Crystal & Symmetry & Case & Theory & Remark & Result & expt. \\
\hline
Al$_{8}$Si & I4/mmm, #139 & - & PET-OMat-S (machine-learned potential) & - & frequency of the lowest Γ-point optical mode (negative values denote imaginary frequencies) 121.2 1/cm & - \\
K4NiO4 & C2/m & - & DFT (LDA) & doubtful: it includes the strain energy of another functional's geometry & E$_{form}$ -1.5 eV per atom & - \\
ordered Ga$_{0.75}$Al$_{0.25}$P$_{0.75}$As$_{0.25}$ & Pmm2, #25 & neutral missing Ga atom ($\mathrm{v_{Ga}}$) (site 2 of 3), 32-atom supercell, elemental reference states & DFT-PBEsol & doubtful & formation energy 4.3 eV & - \\
Sc2Fe3Cu & P63/mmc & (10-10) surface, 12.5 Å film & DFT-PBEsol & - & mean density of states in a window of roughly ±0.2 eV centred on E$_{F}$ 1.059 states/eV per atom; spin polarisation of the electronic states near the Fermi level -27.82 %; largest atomic spin magnetic moment 2.130 μ_B & - \\
MgCo$_{2}$B$_{2}$ & I4/mmm, #139 & - & DFT-r2SCAN & - & mean density of states in a window of roughly ±0.2 eV centred on E$_{F}$ 0.228 states/eV per atom & - \\
V$_{2}$AlN & R-3m, #166 & (11-20)-oriented surface, thickness t = 4.3 Å & DFT-PBEsol & - & calculated energy gap 0.0 eV & - \\
BaAuSn & - & (100) film, about 10 Å thick (on the ordered crystal's own axes), with Ge for the outermost Sn & DFT-r2SCAN & - & mean density of states in a window of roughly ±0.2 eV centred on E$_{F}$ 0.337 states/eV per atom & - \\
cristobalite silica & P4$_{1}$2$_{1}$2, #92 & - & DFT-r2SCAN & - & lattice parameter a 4.983 Å; lattice constant c 6.923 Å; ρ$_{calc}$ 2.322 g cm⁻³; average distance from each atom to its closest neighbor 1.612 Å; shortest nearest-neighbor distance 1.612 Å & a = 4.969, c = 6.925 Å (α-cristobalite), density 2.26 g/cm³ (cristobalite, X-ray density, phase in fly ash sintered at 1200 C, X-ray diffraction) \\
MgTiZn$_{6}$ & P4/mmm, #123 & - & DFT-r2SCAN & - & mean density of states in a window of roughly ±0.4 eV centred on E$_{F}$ 0.517 states/eV per atom & - \\
Y$_{2}$SiSe & R-3m, #166 & (10-10)-oriented surface, thickness t = 3.5 Å & DFT-HSE06 & - & mean density of states in a window of roughly ±0.2 eV centred on E$_{F}$ 0.329 states/eV per atom & - \\
Pu$_{2}$Pd$_{2}$In & P4/mbm, #127 & (100)-oriented surface, thickness t = 11.1 Å & PBEsol+SOC & not the ground state & work function 3.2 eV & - \\
In$_{2}$Al$_{2}$N$_{3}$P & Pm, #6 & - & DFT-PBEsol & - & mean density of states in a window of roughly ±0.4 eV centred on E$_{F}$ 0.063 states/eV per atom & - \\
Mg2Ru2P & P4/mbm & - & r2SCAN+SOC & - & E$_{form}$ -0.5 eV per atom & - \\
MoVPt2Se8 & P2 & - & r2SCAN+rVV10 & doubtful & mean density of states in a window of roughly ±0.4 eV centred on E$_{F}$ 0.305 states/eV per atom; spin polarisation of the electronic states near the Fermi level -26.49 %; largest atomic spin magnetic moment 1.532 μ_B & - \\
Ti$_{6}$TaAlC$_{4}$ & P-6m2, #187 & neutral missing Ti atom ($\mathrm{v_{Ti}}$) (site 1 of 3), 48-atom host supercell & DFT-PBEsol & - & mean density of states in a window of roughly ±0.4 eV centred on E$_{F}$ 0.505 states/eV per atom & - \\
Cu$_{3}$In & I4/mmm, #139 & (100)-oriented surface, thickness t = 7.6 Å & DFT-HSE06 & - & work function 4.3 eV & - \\
Zr4GaSi & - & (101) film, about 8 Å thick (on the ordered crystal's own axes), with Sn for the outermost Ga & optPBE-vdW & - & work function 3.7 eV & - \\
NbRh3 & Pm-3m & (111) surface, 11.1 Å film & HSE12+SOC & - & work function 4.9 eV & - \\
Ga$_{2}$Al$_{2}$N$_{3}$P & R3m, #160 & - & DFT-PBEsol & - & lattice parameter a 3.272 Å; lattice constant c 33.13 Å & - \\
CsBeF$_{3}$ & P2$_{1}$2$_{1}$2$_{1}$, #19 & (001)-oriented surface, thickness t = 12.9 Å & DFT-HSE06 & - & EA 0.5 eV & - \\
In$_{2}$AlNP$_{2}$ & Imm2, #44 & (010)-oriented surface, thickness t = 7.9 Å & HLE16 & - & calculated E$_{g}$ (direct) 0.691 eV & - \\
Rb$_{2}$LiCrI$_{6}$ & P-3m1, #164 & (10-10)-oriented surface, thickness t = 6.8 Å & DFT-HSE06 & - & average distance from each atom to its closest neighbor 2.955 Å; film thickness t from the outermost nuclear positions 4.347 Å; shortest nearest-neighbor distance 2.752 Å & - \\
SnGeS2Se2 & P21/m & sheet, 4 layers & DFT-r2SCAN & - & ionization energy 6.1 eV & - \\
CaCoNi2Ga4 & R-3m & (11-20) surface, 4.0 Å film & HSE12s & - & calculated energy gap 0.0 eV & - \\